Computed values

HfOsSi (space group P-62m, hexagonal), -1.2% uniaxial deformation along [11-20] by DFT (r2SCAN) -> E(ε) − E(0) 2.340 meV per atom, σ (uniaxial, tension positive) -3.950 GPa
Li6NBr3 (space group I4/m, tetragonal), -3% uniaxial deformation along [100] by CHGNet 0.3.0 (machine-learned potential) -> E(ε) − E(0) 0.628 meV per atom, σ (uniaxial, tension positive) -0.428 GPa
PdPtSn2 (space group Pmn21, orthorhombic), strained +3% in shear between [010] and [100] by PET-OMat-S (machine-learned potential) -> E(ε) − E(0) 3.581 meV per atom, shear stress τ 1.917 GPa
CdHgTe2 (space group P3m1), -2% biaxial strain in the (0001) plane by DFT-PBEsol -> E(ε) − E(0) 6.917 meV per atom, mean biaxial stress (tension positive) -1.569 GPa
SnHgSeTe (space group Pmm2, orthorhombic), +4.5% uniaxial deformation along [010] by PBE+D3(BJ) (remark: doubtful) -> E(ε) − E(0) 13.41 meV per atom
ordered W0.5Mo0.5O3 (space group P4/n, tetragonal), ε_biax = +1.5% in the (001) plane, all other strains zero by SevenNet-l3i5 (machine-learned potential) -> E(ε) − E(0) 3.290 meV per atom, mean biaxial stress (tension positive) 3.674 GPa
Ca3Ga2O5Cl2 (space group I4/mmm, tetragonal), +1% uniaxial deformation along [110] by PBE+D3(BJ) -> E(ε) − E(0) 0.827 meV per atom, σ (uniaxial, tension positive) 1.995 GPa
HfNb2TiC4 (space group C2/m, monoclinic), under biaxial strain of -1% in the (100) plane by MACE-MPA-0 (machine-learned potential) -> E(ε) − E(0) 4.033 meV per atom, mean biaxial stress (tension positive) -5.751 GPa
W2MoSi6 (space group C222), -2% biaxial strain in the (001) plane by DFT-PBEsol -> E(ε) − E(0) 15.93 meV per atom, mean biaxial stress (tension positive) -9.913 GPa
InGaPSb (space group Pmm2, orthorhombic), under biaxial strain of -2.4% in the (100) plane by DFT-PBE -> E(ε) − E(0) 11.65 meV per atom, mean biaxial stress (tension positive) -2.715 GPa
zinc selenide, uniaxial [110] strain of +2.4%, laterally clamped by MACE-MPA-0 (machine-learned potential) -> E(ε) − E(0) 4.086 meV per atom, σ (uniaxial, tension positive) 2.242 GPa
ordered Sn0.5Ge0.5O2 (space group Cmmm, orthorhombic), under biaxial strain of +1% in the (001) plane by TPSS -> E(ε) − E(0) 1.947 meV per atom, mean biaxial stress (tension positive) 3.143 GPa